Within G0W0@r²SCAN, MgZr(BO3)2 (R-3) is found to have a quasi-particle gap from single-shot GW of 7.25 eV. The (011) surface of Ti3Ni2 (Pmmm) (no spin) was studied in r2SCAN, where its specific surface energy equals 2.26 J m-2.